rutile SnO₂
functional: Boltzmann transport with scattering in proportion to the density of states (r²SCAN's bands fitted to HSE06's, with spin-orbit coupling)
S (p-type, 10²¹ cm⁻³, 600 K, 1/τ ∝ DOS): 41 uV/K